Simulation summary

Formula, Space group, System, Theory, Result
CdTe, F-43m, "in biaxial tension in (111), equal strains in the plane, free along its normal", r2SCAN, mean in-plane Cauchy stress at a biaxial strain of 12% 5.85 GPa; mean in-plane Cauchy stress at a biaxial strain of 14% 6.25 GPa
PtAl2, Fm-3m, "fluorite-type structure, in biaxial tension in (110), equal strains in the plane, free along its normal", r2SCAN, mean in-plane Cauchy stress at a biaxial strain of 0.8% 1.49 GPa; mean in-plane Cauchy stress at a biaxial strain of 2% 3.22 GPa; mean in-plane Cauchy stress at a biaxial strain of 3% 4.16 GPa